Simulation summary

According to PBEsol, YGeNO<sub>2</sub> (Imma, orthorhombic) has a direction-averaged hole mass m<sub>h</sub> (harmonic mean) of 0.725 mₑ.

At the r²SCAN level, SrBaB<sub>2</sub>S<sub>5</sub> (P1, triclinic) (remark: doubtful) shows a direction-averaged hole mass m<sub>h</sub> (harmonic mean) of 1.168 mₑ.

At the r²SCAN level, K2LuTlI6 (R3) shows a direction-averaged hole mass m<sub>h</sub> (harmonic mean) of 1.377 mₑ.

According to r2SCAN+D3(BJ)-ATM, TlCaO<sub>6</sub>I (P312, trigonal) (remark: doubtful) has a direction-averaged hole mass m<sub>h</sub> (harmonic mean) of 4.244 mₑ.